Calculated properties

According to r²SCAN+SOC, the (110) surface of TaCu2Al (space group P4/mmm) (10.1 Å film) has a calculated bandgap energy of 0.00 eV.